formula	space group	case	functional	result
lithium hexafluoroarsenate	C2/m, monoclinic	-	PET-MAD-S 1.6 (machine-learned potential)	lowest optical phonon frequency at Γ (imaginary shown as negative) -54.85 cm-1
SrCaBr2	R-3m	-1.5% uniaxial strain along [1-100]	DFT-PBEsol	lowest optical phonon frequency at Γ (imaginary shown as negative) 31.51 cm-1
CaBe₂As₂	P3̄m1, trigonal	-	DFT (LDA)	lowest optical phonon frequency at Γ (imaginary shown as negative) 86.71 cm-1
GaAl3BAs5	R3m	-0.75% biaxial strain in the (0001) plane	DFT-PBEsol	lowest optical phonon frequency at Γ (imaginary shown as negative) 45.60 cm-1
Al3PSb2	I-4m2	+1% biaxial strain in the (110) plane	DFT-r2SCAN	lowest optical phonon frequency at Γ (imaginary shown as negative) 67.92 cm-1; direction-averaged lattice contribution to the thermal conductivity at 300 K 31.75 W/mK; κ_L (⊥ c, 300 K) 35.45 W/mK; κ_l,avg (300 K, no isotope scattering) 32.58 W/mK
Rb2Li2SnO4	C2/m	-	DFT-r2SCAN	lowest optical phonon frequency at Γ (imaginary shown as negative) 63.13 cm-1; ⟨ε_∞⟩ 3.310; orientationally averaged refractive index in the long-wavelength limit 1.819
gold difluoride	Cmce, orthorhombic	+1% [001] uniaxial strain	HSE06+D3(BJ)	lowest optical phonon frequency at Γ (imaginary shown as negative) -404.2 cm-1
FeRu₃Al₄	P4/mmm, tetragonal	-	DFT-PBEsol	lowest optical phonon frequency at Γ (imaginary shown as negative) 107.4 cm-1
Na₃In₂GaO₆	P3̄1m, trigonal	-2% [0001] uniaxial strain	DFT-r2SCAN	lowest optical phonon frequency at Γ (imaginary shown as negative) 94.34 cm-1; ⟨ε_∞⟩ 3.468; orientationally averaged refractive index in the long-wavelength limit 1.862; double refraction (n_e − n_o) -0.203
β-Sn	I41/amd	+1% biaxial strain in the (110) plane	PET-OMAD-S (machine-learned potential)	lowest optical phonon frequency at Γ (imaginary shown as negative) 40.84 cm-1
orthorhombic platinum silicide	Pnma, orthorhombic	+1.5% biaxial strain parallel to (100)	DFT-r2SCAN	lowest optical phonon frequency at Γ (imaginary shown as negative) -33.07 cm-1
HgZn3Se2Te2	P3m1	-	Stillinger-Weber (force field)	lowest optical phonon frequency at Γ (imaginary shown as negative) 35.46 cm-1